First-principles data

a-InGaZnO (In:Ga:Zn = 1:4:1), O atom (bonded to 2 Ga and 1 Zn; to 2 Ga and 2 Zn without the defect; 2.22 Å from the defect) at an O vacancy (charge +2; the missing O was bonded to 2 Ga and 1 Zn; nearest metals Ga at 2.2 Å, Zn at 2.5 Å, Ga at 2.9 Å, Ga at 3.0 Å and Ga at 3.2 Å) by r2SCAN (remark: such values missed their lab check; a learned potential made the glass; includes a lasting rearrangement of the glass) => nuclear quadrupole coupling constant C_Q of ¹⁷O 6.11 MHz, quadrupolar asymmetry 0.53
amorphous In-Ga-Zn oxide (In:Ga:Zn = 1:1:2), O atom (bonded to 1 Ga and 2 Zn; 4.00 Å from the defect) at an O vacancy holding two H (charge 0; as two H on metals; the missing O was bonded to 1 Ga and 2 Zn; nearest metals Ga at 1.9 Å, Zn at 1.9 Å, Zn at 2.1 Å, Zn at 3.1 Å and Ga at 3.3 Å) by LAK on r2SCAN geometries (remark: such values missed their lab check; a learned potential made the glass) => nuclear quadrupole coupling constant C_Q of ¹⁷O 3.78 MHz
a-InGaZnO (In:Ga:Zn = 5:1:6), O atom (bonded to 1 In and 3 Zn at 1.93 to 2.20 Å), defect-free, melt-quenched sample 7 by LAK on r2SCAN geometries (remark: such values missed their lab check; a learned potential made the glass) => nuclear quadrupole coupling constant C_Q of ¹⁷O 2.18 MHz
a-InGaZnO (In:Ga:Zn = 3:2:1), O atom (bonded to 3 In and 1 Ga; 3.71 Å from the defect) at interstitial H (charge -1; as a hydroxyl; nearest metals Zn at 2.4 Å, Zn at 2.6 Å, Ga at 2.7 Å, In at 2.7 Å and In at 3.0 Å) by LAK on r2SCAN geometries (remark: such values missed their lab check; a learned potential made the glass; metals trap two of the electrons, and in HSE06 such forms are almost never as stable as charge +1; includes a lasting rearrangement of the glass) => nuclear quadrupole coupling constant C_Q of ¹⁷O 2.00 MHz
amorphous Ga-Zn oxide (Ga:Zn = 1:5), O atom (bonded to 1 Ga and 2 Zn at 1.83 to 2.00 Å), defect-free, quenched sample 4 by r2SCAN with semicore states (remark: such values missed their lab check; a learned potential made the glass) => nuclear quadrupole coupling constant C_Q of ¹⁷O 4.09 MHz
amorphous ternary oxide containing indium and gallium in a mole ratio of 2 to 1, O atom (bonded to 3 In and 1 Ga; to 2 In and 1 Ga without the defect; 2.67 Å from the defect) at interstitial H (charge -1; as a hydroxyl; nearest metals Ga at 2.5 Å, In at 2.5 Å, In at 2.9 Å, In at 2.9 Å and Ga at 2.9 Å) by r2SCAN (remark: such values missed their lab check; a learned potential made the glass; metals trap two of the electrons, and in HSE06 such forms are almost never as stable as charge +1; includes a lasting rearrangement of the glass) => nuclear quadrupole coupling constant C_Q of ¹⁷O -1.56 MHz, quadrupolar asymmetry 0.87
amorphous ternary oxide containing gallium and zinc in a mole ratio of 5 to 1, O atom (bonded to 3 Ga; 3.28 Å from the defect) at interstitial H (charge -1; as a hydroxyl; nearest metals Zn at 2.5 Å, Ga at 2.5 Å, Ga at 2.5 Å, Ga at 2.6 Å and Ga at 2.8 Å) by r2SCAN (remark: such values missed their lab check; a learned potential made the glass; metals trap two of the electrons; includes a lasting rearrangement of the glass) => nuclear quadrupole coupling constant C_Q of ¹⁷O 4.45 MHz, quadrupolar asymmetry 0.53
a-InGaZnO (In:Ga:Zn = 2:3:1), O atom (bonded to 1 In and 2 Ga; 3.63 Å from the defect) at interstitial H (charge +1; as a hydroxyl; nearest metals Ga at 2.4 Å, Ga at 2.5 Å, Ga at 3.2 Å, Ga at 3.2 Å and In at 3.5 Å) by HSE06 on r2SCAN geometries (remark: such values missed their lab check; a learned potential made the glass; includes a lasting rearrangement of the glass) => nuclear quadrupole coupling constant C_Q of ¹⁷O 5.46 MHz
In2O3 in the amorphous phase, O atom (bonded to 3 In; 3.00 Å from the defect) at an O vacancy holding two H (charge 0; as two H on metals; the missing O was bonded to 4 In; nearest metals In at 2.1 Å, In at 2.2 Å, In at 2.4 Å, In at 2.9 Å and In at 3.9 Å) by HSE06 on r2SCAN geometries (remark: such values missed their lab check; a learned potential made the glass) => nuclear quadrupole coupling constant C_Q of ¹⁷O 4.16 MHz
amorphous ternary oxide containing indium and gallium in a mole ratio of 3 to 1, O atom (bonded to 3 In and 1 Ga; 3.88 Å from the defect) at an O vacancy (charge +2; the missing O was bonded to 3 In and 1 Ga; nearest metals In at 2.0 Å, In at 2.0 Å, Ga at 2.2 Å, In at 2.6 Å and Ga at 3.7 Å) by HSE06 on r2SCAN geometries (remark: such values missed their lab check; a learned potential made the glass) => nuclear quadrupole coupling constant C_Q of ¹⁷O -1.65 MHz
reduced-density amorphous InGaZnO4 (ρ = 4.75 g cm⁻³), O atom (bonded to 1 In, 1 Ga and 1 Zn; 3.00 Å from the defect) at an O vacancy holding two H (charge 0; as two H on metals; the missing O was bonded to 2 In, 1 Ga and 1 Zn; nearest metals In at 2.0 Å, Ga at 2.3 Å, Zn at 2.6 Å, In at 2.6 Å and Zn at 3.5 Å) by LAK on r2SCAN geometries (remark: such values missed their lab check; a learned potential made the glass; includes a lasting rearrangement of the glass) => nuclear quadrupole coupling constant C_Q of ¹⁷O 4.56 MHz
amorphous ternary oxide containing indium and gallium in a mole ratio of 1 to 1, O atom (bonded to 2 In and 2 Ga; 3.31 Å from the defect) at interstitial H (charge -1; as a hydroxyl; nearest metals In at 2.4 Å, Ga at 2.4 Å, Ga at 2.5 Å, Ga at 2.8 Å and Ga at 3.1 Å) by LAK on r2SCAN geometries (remark: such values missed their lab check; a learned potential made the glass; it may ionize in a larger cell; metals trap two of the electrons, and in HSE06 such forms are almost never as stable as charge +1) => nuclear quadrupole coupling constant C_Q of ¹⁷O -2.23 MHz
amorphous ternary oxide containing indium and gallium in a mole ratio of 1 to 5, O atom (bonded to 3 Ga; 2.43 Å from the defect) (the lower in coupling of 2 such) at an O vacancy (charge +2; the missing O was bonded to 1 In and 2 Ga; nearest metals Ga at 2.2 Å, Ga at 2.4 Å, Ga at 2.8 Å, Ga at 2.8 Å and In at 2.9 Å) by LAK on r2SCAN geometries (remark: such values missed their lab check; a learned potential made the glass; the sign means little, as η is near 1) => nuclear quadrupole coupling constant C_Q of ¹⁷O -5.31 MHz
amorphous ternary oxide containing indium and zinc in a mole ratio of 1 to 2, O atom (bonded to 3 Zn; 2.53 Å from the defect) at an O vacancy holding one H (charge -1; as H on metal; the missing O was bonded to 3 Zn; nearest metals Zn at 1.7 Å, Zn at 1.7 Å, Zn at 2.8 Å, Zn at 3.1 Å and In at 3.1 Å) by HSE06 on r2SCAN geometries (remark: such values missed their lab check; a learned potential made the glass; it may ionize in a larger cell; metals trap two of the electrons, and in HSE06 such forms are almost never as stable as charge +1; includes a lasting rearrangement of the glass) => nuclear quadrupole coupling constant C_Q of ¹⁷O 5.47 MHz
a-InGaZnO (In:Ga:Zn = 1:1:4), O atom (bonded to 1 In and 2 Zn; 3.33 Å from the defect) at an O vacancy (charge 0; the missing O was bonded to 1 In and 2 Zn; nearest metals Zn at 1.6 Å, Zn at 1.7 Å, In at 1.8 Å, Zn at 2.8 Å and In at 3.0 Å) by r2SCAN (remark: such values missed their lab check; a learned potential made the glass; the sign means little, as η is near 1) => nuclear quadrupole coupling constant C_Q of ¹⁷O -3.38 MHz, quadrupolar asymmetry 0.99
amorphous In-Ga-Zn oxide (In:Ga:Zn = 3:1:1), O atom (bonded to 2 In and 2 Zn; 3.06 Å from the defect) at interstitial H (charge -1; as H on metal; nearest metals In at 1.9 Å, In at 1.9 Å, Ga at 3.2 Å, Ga at 3.3 Å and Ga at 3.3 Å) by r2SCAN (remark: such values missed their lab check; a learned potential made the glass; usually not the lowest form at this charge; the sign means little, as η is near 1) => nuclear quadrupole coupling constant C_Q of ¹⁷O 2.90 MHz, quadrupolar asymmetry 0.90